Q: What does MACE-MPA-0 (machine-learned potential) give for In<sub>5</sub>NP<sub>4</sub> in R3m, #160?
A: The enthalpy of formation is -0.08 eV atom⁻¹.

Task: estimate the DFT (PBE) result for Mg2LuB6 in Cmmm.
Answer: enthalpy of formation -0.32 eV atom⁻¹

Q: What does rVV10 give for SnSi11 in P3m1 (remark: doubtful: it includes the strain energy of another functional's geometry)?
A: The enthalpy of formation is 0.08 eV atom⁻¹.

Q: What does PET-OMAD-S (machine-learned potential) give for Cd<sub>2</sub>SSe in Cm, #8 (Cm-type order, 44% pairs of dissimilar atoms)?
A: The enthalpy of formation is -0.59 eV atom⁻¹.